DFT results

compound  space group  case  method  remark  result  lab value
TiCoAgAl  P4mm  under -3.6% of biaxial strain in the (001) plane  PBEsol  -  N(E) within ~0.4 eV of E_F 0.770 states/eV per atom  -
La2PN  P4/mmm  -  HSE06  -  calculated energy band gap 0.19 eV  -
Sn3Se2Te  P-3m1  Sb substituting for Te, 1 in 4  PBEsol  -  substitution energy 0.74 eV  -
Hf2TaNbN4  P3m1  neutral missing niobium atom (V_Nb), 32-atom cell  RPBE  -  N(E) within ~0.4 eV of E_F 0.304 states/eV per atom  -
Si8C7Ge  Pm  -  r2SCAN  -  N(E) within ~0.4 eV of E_F 0.070 states/eV per atom  -
perovskite KMgF3  Pm-3m  neutral K vacancy, 35-atom cell, from the pure elements  PBE+D3(BJ)  doubtful: it includes the strain energy of another functional's geometry  energy of formation 6.96 eV  -
ordered Mg0.5Zn0.5O  R-3m  under +2.4% of biaxial strain in the (0001) plane ({111} on the underlying cubic axes)  PBE0  -  calculated widest DOS gap near the Fermi level E_F 4.945 eV; calculated HOMO-LUMO energy gap ΔE_HL 4.945 eV  Mg0.5Zn0.5O (alloy): band gap 4.5 eV (film)
TiTaAlC  P-3m1  zinc substituting for aluminum (Zn_Al), 1 in 8  PBEsol  doubtful: it includes the strain energy of another functional's geometry  substitution energy 0.58 eV  -
Zn2CdGa2GeO8  Cm  -  PBE  -  V/N 11.7 Å³/atom  -
HfTiN2  P-6m2  -  optB88-vdW  -  N(E) within ~0.4 eV of E_F 0.284 states/eV per atom  -
InSbSTe2  R3m  -  PET-OMat-S+D3(BJ) (machine-learned potential)  -  VRH shear modulus G 6.65 GPa; E_VRH 18.86 GPa; elastic stiffness c11 62.96 GPa; elastic stiffness c12 44.40 GPa; elastic stiffness c13 23.72 GPa; elastic stiffness c33 48.44 GPa  -
TiGa3  -  (100) film, about 8 Å thick, with Si for the outermost Ga  PBE  -  vacuum work function 4.23 eV  -